Computed values

- Nb₂CAs MAX phase, point defect V_{Nb}⁰, pure-element reservoirs, 32-atom supercell: rVV10 (remark: doubtful: it includes the strain energy of another functional's geometry) formation energy 2.6 eV
- orthorhombic Ag₅CuSn₂ in Pmm2, point defect V_{Sn}⁰ (site 1 of 2), pure-element reservoirs, 32-atom supercell: SevenNet-l3i5 (machine-learned potential) formation energy 1.0 eV
- rhombohedral antimony sulfide in R3̄m, point defect V_{S}⁰ (6-fold site), supercell of 35 atoms, under sulfur-rich conditions: MACE-MPA-0 (machine-learned potential) (remark: doubtful: it includes the strain energy of another functional's geometry) formation energy 1.0 eV
- orthorhombic WTiIr₂O₈ in Immm, point defect Hᵢ⁰, pure-element reservoirs, 24-atom supercell: PBEsol formation energy 0.0 eV
- zinc blende ZnSe in F4̄3m, point defect Seᵢ⁰, supercell of 32 atoms, under selenium-rich conditions: PBE formation energy 2.3 eV
- monoclinic In₆Ga₂PAs₇ in Pm, point defect Pᵢ⁰, pure-element reservoirs, 32-atom supercell: r²SCAN formation energy 2.7 eV
- O3-NaTiO2 in R-3m, neutral Ti vacancy, 28-atom cell, from the pure elements: r²SCAN (remark: doubtful: it includes the strain energy of another functional's geometry) formation energy 1.3 eV
- cubic Hf₃InN₄ in Pm3̄m, point defect V_{Hf}⁰, pure-element reservoirs, 32-atom supercell: WC (remark: doubtful: it includes the strain energy of another functional's geometry) formation energy 2.3 eV
- monoclinic BiSb₃Te₆ in Cm, point defect V_{Sb}⁰ (site 1 of 3), pure-element reservoirs, 30-atom supercell: LDA (remark: doubtful: it includes the strain energy of another functional's geometry) formation energy 1.9 eV
- Li2TaNbO6 in R3, neutral Li vacancy (site 1 of 2), 40-atom cell, from the pure elements: MACE-MPA-0 (machine-learned potential) formation energy 3.8 eV
- ScInO3 in R-3, neutral In vacancy, 40-atom cell, from the pure elements: r²SCAN formation energy 9.1 eV
- trigonal B₂PSb in P3m1, point defect P_{Sb}⁰, pure-element reservoirs, 36-atom supercell: MACE-MPA-0+D3(BJ) (machine-learned potential) formation energy -1.8 eV
- rhombohedral Mg₃Zn₂O₅ in R3̄m, point defect Mg_{Zn}⁰, pure-element reservoirs, 40-atom supercell: PBEsol formation energy -2.9 eV
- monoclinic Pb₅S₄Se in C2/m, point defect Liᵢ⁰, pure-element reservoirs, 30-atom supercell: SevenNet-l3i5 (machine-learned potential) formation energy -0.8 eV
- 2H-copper gallium oxide, point defect Cu_{Ga}⁰, pure-element reservoirs, 32-atom supercell: PBEsol+D3 (remark: doubtful: it includes the strain energy of another functional's geometry) formation energy 3.8 eV
- trigonal YScInN₃ in P3m1, point defect V_{In}⁰, pure-element reservoirs, 24-atom supercell: r²SCAN formation energy 5.8 eV